Simulation summary

We ran ωB97M-V//ωB97X-D3(BJ) on the gas-phase dissociative ionization e⁻ + TaF5(NCMe) → TaF5 + MeCN⁺ + 2 e⁻ (NCMe: acetonitrile) (remark: not checked against measurements) and found that its 0 K thermochemical limit for the reaction is 12.85 eV.

When 12.5 cat.% Y-doped ZrO2 in the m-phase (P21/c) with 3.12% of its O sites vacant for charge balance and the dopants progressively filling adjoining cation layers perpendicular to the b direction of the ferroelectric cell (unstrained Zr28Y4O62 supercell) is calculated with r2SCAN+rVV10, the density is 5.684 g cm⁻³ and the effective polar phonon frequency is 338 cm-1.

We ran RPBE on a regular Hf-O bond near the interface of HfO2/nitrided SiO2 on Si(001) (1.1 Å into the amorphous SiO2 from interface 2, the first interface of SiO2 with HfO2, total charge 0, reaction: Hf-O + H2O → Hf-OH + H-O) (remark: one path at one site in one model; the end is hardly a minimum; not checked against measurements) and found that its reaction energy (negative = exothermic) is 2.39 eV.

We ran r2SCAN+rVV10 on perovskite SrTiO3 with 1 Ba for Sr in 4 formula units ((001) film clamped to the lattice of SrMoO3, space group Pmm2) (remark: not checked against measurements; for one orientation of the dopants) and found that its largest oxygen shift from the ideal position is 0.04 angstrom.

We ran HSE06 on r2SCAN geometries on an O atom (neighbours In at 2.11 Å (which has 5 O), In at 2.23 Å (6 O), In at 2.25 Å (6 O), In at 2.33 Å (4 O); 3.52 Å from the defect) at an O vacancy (charge +1; the missing O was bonded to 3 In; nearest metals In at 2.1 Å, In at 2.3 Å, In at 2.4 Å, Ga at 3.6 Å and Zn at 3.7 Å) in reduced-density amorphous InGaZnO4 (ρ = 5.53 g cm⁻³) (remark: a learned potential made the glass; this form is never the stable one in HSE06) and found that its s-channel spin population in the atom's projector augmented-wave sphere is 0.008 electrons and its p spin population ρp inside the atom's PAW sphere is 0.037 electrons.

When the surface reaction Al(N(CH3)2)Cl(ads) → Al(N(CH3)2)(ads) + Cl(ads) on Al3Ti(110) with Al termination is calculated with rev-vdW-DF2 (remark: this method puts whole depositions too far uphill), the reaction energy at infinite separation of the adsorbed species is 0.89 eV.

We ran r2SCAN on a Zn atom (bonded to 4 O; 3.41 Å from the defect) at an O vacancy (charge 0; the missing O was bonded to 1 In and 3 Zn; nearest metals In at 1.7 Å, Zn at 1.7 Å, Zn at 1.7 Å, Zn at 2.6 Å and Zn at 3.3 Å) in In-Zn-O in the amorphous phase (In:Zn at. ratio 1:1) (remark: such values missed their lab check; a learned potential made the glass) and found that its C_Q (e²qQ/h) of ⁶⁷Zn is -9.2 MHz and its quadrupole asymmetry parameter η is 0.44.

When a surface Ni atom (bonded to 4 Si, and to O of the adsorbate; 0.1 Å above the adsorbate-free surface's top heavy atom) beside intact adsorbed EtCOOH on bare (010) surface of NiSi (space group Pnma, b < a and b < c) (adsorbed at a surface density of 0.89 × 10¹⁴ per cm²) is calculated with PBEsol ΔSCF on r2SCAN+rVV10 geometries (remark: its lab check passed, but had no case like this; the thin slab distorts; the surface is metastable, as it has a lower form; its calibration, in a metal, may not carry over; at best metastable, as a reacted form is lower; a bond of the surface opens), the binding energy Eb of the nickel 2p3/2 level with respect to the Fermi energy after calibration to one experimental line is 852.78 eV.